Computed values

We ran r2SCAN+rVV10 on zinc metasilicate in R-3, #148 and found that its net magnetic moment is 0.00 μB per atom.
We ran r2SCAN+U on Ba2NiPdO6 in P-3m1, #164 and found that its formation energy is -1.80 eV per atom.